amorphous phase of In-Ga-Zn-O with 1:2:1 cation stoichiometry, Zn atom (bonded to 4 O; to 5 O without the defect; 2.53 Å from the defect) at an O vacancy holding one H (charge +1; as H on metal; the missing O was bonded to 1 In, 1 Ga and 1 Zn; nearest metals Ga at 1.8 Å, In at 2.1 Å, Zn at 2.5 Å, Ga at 2.8 Å and Zn at 3.4 Å)
functional: DFT (r2SCAN)
remark: not checked against measurements; a learned potential made the glass; without the cell's charged background, about 0.2 eV higher per unit of positive charge; with the core hole its sign may differ
initial-state ΔBE(Zn 1s) vs. the Zn mean in the defect-free film: 0.47 eV
Zn 1s binding energy shift in the initial-state approximation, relative to the same atom without the defect: 0.33 eV

wurtzite GaN alloyed with Zn and Si at 4.17% and 4.17% of the cation sites, respectively, zero stress, one Ga44Zn2Si2N48 special quasirandom structure (SQS)
functional: hybrid DFT (HSE06)
remark: not checked against measurements
static dielectric constant in the c-plane, strain-clamped: 9.35
clamped static relative permittivity along the c axis: 10.35

gaseous W(vinyl)F5, name: pentafluoro(vinyl)tungsten
functional: ωB97M-V without VV10//ωB97X-D3(BJ)
remark: not checked against measurements
α_iso (static, electronic): 11.0 Å^3

gaseous SeI3, name: selenium triiodide
functional: ωB97X-D3(BJ)
energy of zero-point vibrations: 0.045 eV

H-substituted In2O3 (Ia-3, 2.08% of O atoms replaced, dopant density 9.5×10²⁰ cm⁻³), neutral dopants on a regular lattice, r2SCAN cell of the dopant-free crystal
functional: DFT (r2SCAN)
remark: not checked against measurements
SOC correction to EF − EC in a rigid-band model of the pristine host at equal electron density: -0.001 eV

tetragonal titanium aluminide (TiAl) (P4/mmm, #123), freestanding (110) thin film (t = 0.42 nm), indices of the four-atom cell, 3 atomic layers, both faces Al-terminated, 300 K, current along [001]
functional: DFT (r2SCAN)
remark: not checked against measurements
ballistic conductance per unit width at E − EF = -0.2 eV: 3.95 G₀/nm
ballistic conductance per unit width at E − EF = -0.1 eV: 3.13 G₀/nm
ballistic conductance per unit width at E − EF = +0.1 eV: 3.10 G₀/nm
ballistic conductance per unit width at E − EF = +0.2 eV: 3.10 G₀/nm

Ir(111) with a quarter monolayer of O adsorbed at fcc hollows in a (2×2) pattern, reacted AlMe2(OiPr) (split into C4H10AlO (on Ir and O) and CH3 (on O)), coverage 0.98 × 10¹⁴ cm⁻²
functional: r2SCAN on r2SCAN+rVV10 geometries
remark: other products may be lower
work function of the adsorbate-covered surface: 4.58 eV

m-HfO2 (101) slab in vacuum (P21/c, 8 cation layers), with 2 adsorbed H2O per face in a 41 Å² surface unit cell
functional: r2SCAN+rVV10
remark: not checked against measurements
average metal–oxygen bond distance for surface O bonded to 3 cations: 2.09 angstrom
average net atomic charge (Bader) of surface oxygen with 3 cation neighbors: -1.30 e
average M–OH bond length for surface OH coordinated to 1 cation: 2.00 angstrom
average Bader charge per surface OH with 1 cation neighbor: -0.66 e
average bond length d_avg between surface OH and its 2 coordinating cations: 2.14 angstrom
mean QTAIM charge of surface OH with 2 nearest-neighbour cations: -0.68 e

gaseous RuCl(CO)3, name: tricarbonylchlororuthenium
functional: ωB97M-V//ωB97X-D3(BJ)
Ru 4d character of the added electron's orbital in the geometry-optimised anion: 76 %
Ru 5s character of the added electron's orbital in the geometry-optimised anion: 9 %
C 2p character of the added electron's orbital in the geometry-optimised anion: 7 %
O 2p character of the added electron's orbital in the geometry-optimised anion: 5 %
r.m.s. radius of the attached electron's orbital in the geometry-optimised anion: 1.4 angstrom

short-circuited NiSi2(001)/AlN(0001)/NiSi2(001) capacitor with a wurtzite film and Si-terminated electrodes, abrupt single-domain model, 8 cation planes across the film, NiSi2 (Fm-3m fluorite) lattice-matched to the film by strain
functional: RPBE on r2SCAN+rVV10 geometries
remark: not checked against measurements; an electrode reconstructed
out-of-plane electric field in the film (negative when opposite to the polarization): 4.0 MV/cm

reduced-density amorphous InGaZnO4 (ρ = 4.75 g cm⁻³), Zn atom (bonded to 4 O; 3.26 Å from the defect) at an O vacancy (charge 0; the missing O was bonded to 1 In and 2 Ga; nearest metals Ga at 1.5 Å, In at 1.9 Å, Ga at 2.7 Å, Zn at 3.2 Å and Zn at 3.3 Å)
functional: DFT (r2SCAN)
remark: not checked against measurements; a learned potential made the glass; with the core hole its sign may differ
initial-state ΔBE(Zn 1s) vs. the Zn mean in the defect-free film: -0.01 eV
Zn 1s binding energy shift in the initial-state approximation, relative to the same atom without the defect: -0.09 eV

Pca2₁ HfO2 with 12.5% Ti on the cation sites, zero stress, single Hf28Ti4O64 SQS, homogeneous polarization switching via the tetragonal phase
functional: DFT-PBEsol
remark: not checked against measurements; the tetragonal structure is distorted
switching barrier Eb: 64.5 meV per formula unit
energy of the switched state relative to the initial state, with the dopant sites unchanged: 2.1 meV per formula unit
switched charge density along c divided by two (Ps): 55.2 μC/cm2

interstitial fluorine in amorphous indium gallium zinc oxide (In:Ga:Zn = 2:3:1), site where it relaxes to a fluoride ion in the -1 charge state, F coordinated to Ga (1.88 Å) and Zn (1.97 Å), Fermi level at the CBM, relative to ½F2
functional: hybrid DFT (HSE06)
remark: a learned potential made the glass; not checked against measurements; one site in one model; includes a lasting rearrangement of the glass
energy of formation for charge state -1: -2.50 eV

anatase TiO2 with 1 Sr for Ti and 2 F for O in 16 formula units, lowest arrangement found, stress-free, space group P-4m2, the ideal anatase cell's axes a ≤ b
functional: r2SCAN+rVV10
remark: not checked against measurements
a-axis length: 3.778 angstrom
unit cell parameter b: 3.778 angstrom
c-axis lattice constant: 10.016 angstrom
V/f.u.: 35.74 Å^3

Mo(110) with a (2×1) array of threefold-coordinated O adatoms at a coverage of 0.5 ML, reaction aniline → NHPh* + H* (by N-H scission, on the surface's metal atoms), in-plane cell area 1.12 nm², pressure of the gas 10 Pa
functional: transition-state theory on r2SCAN+rVV10
remark: this method missed its lab check on sticking probabilities
Arrhenius activation energy at 250 °C, relative to the adsorbed state: 0.96 eV
log10 A (s⁻¹), reaction from the adsorbed state, 250 °C: 12.7
log10(k/s⁻¹) from the adsorbed state at 250 °C: 3.4
log10 of the reverse rate constant in s⁻¹ at 250 °C: -1.2
base-10 logarithm of the reactive sticking coefficient, 250 °C: -2.4

Mg,O-codoped wurtzite GaN with 4.17% of the cation sites occupied by Mg and 4.17% of the anion sites by O, zero stress, one Ga46Mg2N46O2 SQS supercell, coherent switching path through the planar layered-hexagonal structure
functional: DFT (r2SCAN)
remark: the same calculation in r2SCAN+rVV10 missed its lab check; real films switch at far lower fields
Ec (intrinsic, max. path slope, forward): 38.3 MV/cm
intrinsic coercive field from the maximum slope of the switching path, backward: 38.2 MV/cm